Simulation summary

When Ca5TaN5 (Pbcm) is calculated with r2SCAN shifted to the HSE06 gap, the refractive index at 589 nm for light polarized along a is 2.42, the n (E ∥ b, λ = 589 nm) is 2.49 and the real part of the refractive index for E ∥ c at 589 nm is 2.45.

We ran r2SCAN+U on cubic PbMn7O12 (Im-3) and found that its λ_dip (reflectance) is 470 nm and its reflectivity at the dip wavelength is 14 %.